Si on Zr's site next to Ta on Zr's site in monoclinic ZrO2 in P21/c (charge 0, spin 1/2, about C1 symmetry, nucleus: Ta with 7 O at 1.95 to 2.27 Å, part of the defect, 3.74 Å from the atom with the most spin) was studied in r2SCAN on HSE06 geometries (remark: this charge is never the stable one), where its net unpaired spin inside the atomic Voronoi polyhedron equals 0.012 electrons.

Within r2SCAN on HSE06 geometries, a complex of nitrogen replacing oxygen and germanium replacing yttrium in C-type Y$_{2}$O$_{3}$ (charge +1, spin 1/2, on the Y site with 6 O at a mean 2.28 Å, about C1 symmetry, nucleus: N with 1 Ge at 1.86 Å and 3 Y at 2.54 to 2.64 Å, part of the defect and with the most spin) is found to have a net unpaired spin inside the atomic Voronoi polyhedron of 0.842 electrons.